Simulation summary

| Compound | Symmetry | Functional | Total magnetic moment per atom [μB/atom] |
|---|---|---|---|
| Ga4Fe6Li | R-3m | WC | 1.1 |